Simulation summary

RPA, on RPBE's structures predicts that the (0001) surface of Pt7Ag9Ga2 (space group P3m1) (sites: 1) has an adsorption energy of O in the RPA of 1.45 eV, an adsorption energy of OH in the RPA of 0.53 eV and an adsorption energy of O less that of OH in the RPA of 0.92 eV.
RPA, on RPBE's structures gives the (0001) face of PdBi3 (space group R-3m, no. 166) (sites: 1) an adsorption energy of O in the RPA of 1.79 eV.